Computed values

Task: estimate the RPBE on r2SCAN geometries result for V on Zr's site in amorphous Cu50Zr50 (mean over sites) (remark: not checked against measurements; a learned potential made the glass; only 1 site gave a value; sites were chosen for an easy hop of the host's atom).
Answer: Eb(solute–V_Zr), neighbouring pair, positive for attraction -0.28 eV and Em into a neighbouring V_Zr 0.67 eV

Q: What does r2SCAN meta-GGA give for Ge at an Zr site in a-Zr41Si11N48 (mean over sites) (remark: not checked against measurements; a learned potential made the glass; some hops differ from the host atom's; sites were chosen for an easy hop of the host's atom)?
A: The Eb(solute–V_Zr), neighbouring pair, positive for attraction is 0.45 eV.